rev-vdW-DF2 run on the reaction SiF2I* → SiFI* + F* on Si-terminated Mo5Si3(110) (remark: this method missed its lab check) finished: reaction barrier measured from the adsorbed reactant = 0.60 eV
r2SCAN+rVV10//rev-vdW-DF2 run on elementary step CH3C(C)(O)O* + * → CH3C(O)O* + C* on Ir(100) (remark: the same calculation in rev-vdW-DF2 missed its lab check) finished: reaction barrier measured from the adsorbed reactant = 0.37 eV
RPBE//rev-vdW-DF2 run on the reaction SiH2Cl2* → SiH2Cl* + Cl* on Si-terminated CoSi2(111) precovered with 2.7 Me-amd per nm², 1.49 nm² cell, Me-amd: N,N'-dimethylacetamidinate (remark: the layer has a lower arrangement that the search missed; the barrier may be too low, as DFT didn't follow the whole path; the reactant is unbound in this method, so this means little) finished: reaction barrier measured from the adsorbed reactant = 0.45 eV
optB88-vdW//rev-vdW-DF2 run on reaction RhCp(CO)2* → Rh(cyclo[CCHCHCHCH])(CO)2* + H* on Rh(111) precovered with 7.6 CO per nm², simulation cell of 1.57 nm² in the surface plane (remark: the same calculation in rev-vdW-DF2 missed its lab check on clean surfaces' barriers) finished: reaction barrier measured from the adsorbed reactant = 1.32 eV, TS energy vs. gas-phase reactant = -1.59 eV, TS energy shift, covered minus clean surface, gas-referenced = 0.84 eV